Computed values

Crystal & System & Theory & Ta 6s share of the orbital emptied by vertical ionization [%] & Ta 5d share of the orbital emptied by vertical ionization [%] & Root-mean-square radius of the orbital emptied by vertical ionization [Å] \\
\hline
gaseous Ta(NH2)2 & name: diamidotantalum & ωB97M-V//ωB97X-D3(BJ) & 60 & 34 & 1.8 \\